Simulation summary

a-InGaZnO4, H on metal at interstitial H (charge -1)
functional: LAK on r²SCAN geometries
remark: such values missed their lab check, which had only other elements; a learned potential made the glass; some sites aren't minima in HSE06; some sites include a lasting rearrangement of the glass; most sites probably have a lower form
size of the quadrupole coupling C_Q of ²H (mean over the 9 sites where it's bonded to 2 In): 0.060 MHz
size of the quadrupole coupling C_Q of ²H (mean over the 7 sites where it's bonded to 1 In and 1 Ga): 0.062 MHz
size of the quadrupole coupling C_Q of ²H (mean over the 12 sites where it's bonded to 1 In and 1 Zn): 0.065 MHz
size of the quadrupole coupling C_Q of ²H (mean over the 10 sites where it's bonded to 2 Zn): 0.065 MHz